| Crystal | Case | Functional | Remark | Rh 3d5/2 core-level binding energy relative to EF (calibrated against one experimental peak) [eV] | Rh 3d5/2 core-level shift with respect to the substrate line [eV] | ΔBE_initial(Rh 3d5/2) vs. substrate peak [eV] | Rh 3d5/2 core-level shift from the substrate line (final-state part only) [eV] |
|---|---|---|---|---|---|---|---|
| bare Rh(111) | surface Rh atom (bonded to 9 Rh, and to N of the adsorbate; 0.2 Å above the adsorbate-free surface's top heavy atom; one of 2 alike) beside intact adsorbed SiMe2(NMe2)2, coverage 1.01 per nm² | r²SCAN ΔSCF on r²SCAN+rVV10 geometries | its lab check passed, but had no case like this | 307.06 | -0.16 | -0.29 | 0.13 |